Simulation summary

HSE06 on r2SCAN geometries gives an O atom (bonded to 1 In and 3 Zn at 1.94 to 2.20 Å) in amorphous In-Zn-O with In:Zn = 1:2 (quenched sample no. 6, free of defects) (remark: such values missed their lab check; a learned potential made the glass) a ¹⁷O quadrupole coupling constant (C_Q) of 1.82 MHz.

RPBE//r2SCAN+rVV10 gives the etch step (*O)2(*SiCl)SiCl + Cl2(g) → (*O)2SiCl2 + *SiCl2 (Cl2 breaking the Si-Si dimer bond; O inserted in two of its back bonds) on silicon (100) surface in the 2×1 reconstruction with one chlorine atom at each end of every dimer (1.18 nm² slab model) (remark: not checked against measurements) a binding energy of the reactant to the surface (negative if bound) of 0.09 eV and an energy change on forming the product from the separated reactants of -1.25 eV.

RPBE on r2SCAN geometries predicts that a Cr$_{\mathrm{W}}$ center in tungsten monocarbide (P$\bar{6}$m2, hexagonal) (remark: not checked against measurements) has a defect formation energy of dissolved Cr, chemical potentials fixed by bulk Cr and bulk W of 0.72 eV.

LAK ΔSCF on r2SCAN geometries gives an O atom (bonded to 3 Hf at 2.01 to 2.12 Å; 2.6 Å from the defect's centre; 3.5 Å into the monoclinic HfO2(001) from the electrode's outer plane) at interstitial O (1.9 Å into the monoclinic HfO2(001) from the electrode's outer plane) in a stack of Ti$_{3}$AlC(001)/m-HfO$_{2}$(001)/Ti$_{3}$AlC(001) MIM structure (remark: atoms' shifts narrowly missed their lab check; one small model of the interface; the stack's own moments are left out; the oxide's binding energies are probably too high) an O 1s CEBE (zero at E$_{F}$, scale calibrated to one measured line) of 531.22 eV.

RPBE ΔSCF on r2SCAN+rVV10 geometries gives a C atom (in CH3; bonded to 3 H, and to 3 Ru of the surface; one of 3 alike) of the adsorbed product of the step AlMe2* → AlMe* + Me* (earlier: AlMe3 monomer dissociates at its bond to Me) on clean Ru(0001) (coverage 0.99 × 10¹⁴ cm⁻²) (remark: not checked against measurements; one Me had left the Al atom beforehand, which the equation doesn't show; the product may have lower forms) a C 1s CLS (reference: C bonded to 3 H and Al in TMAl gas, WF of the adsorbate-free surface added) of -0.28 eV.

DFT-r2SCAN gives a vacancy of Hf next to a vacancy of O in monoclinic HfO2 (P21/c) (on the O site with 3 Hf neighbours at a mean 2.08 Å, net spin 1 μB at charge -1 and 0 μB at charge -2) (remark: one charge is never the lowest (negative U); the host also self-traps holes; from an extrapolated curve; such barriers missed their lab check, and real ones can be far lower) a classical hole trapping barrier from configuration-coordinate potential energy curves, defect charge -2 before capture of 0.03 eV and a ΔE$_{b}$ for h⁺ capture (Marcus), initial charge state -2 of 0.05 eV.

rev-vdW-DF2 gives the band of the N-H stretch of NH bonded to Mo and N (mixed with the symmetric N-H stretch of weakly hydrogen-bonded NH2 bonded to N; one mode per cell) at the reacting site after the step O-MoCl4* + N2H4 → O-MoCl3(NHNH2)* + HCl (earlier: MoCl5 binds at O-H and loses Cl as HCl) on SiO$_{2}$(101) (α-cristobalite, 4.9 single silanols/nm²) (A$_{cell}$ = 1.6 nm²) (remark: such values missed their lab check in r2SCAN+rVV10; the product may have lower forms) a band position (harmonic approximation) of 3311 cm^-1.

rev-vdW-DF2 on r2SCAN+rVV10 geometries predicts that one Cl2 molecule in amorphous-phase GeSe$_{2}$ (lowest-energy solute site in one amorphous cell, centred 3.35 Å from the nearest atom of the solute-free host, minimum solute–host separation r(Cl–Se) = 2.66 Å) (remark: not checked against measurements; a learned potential made the glass; for the intact gas, which may also react with the glass; the gas is partly an ion, which semilocal DFT favours) has a solution energy (relative to the free gas, negative if bound) of -0.64 eV.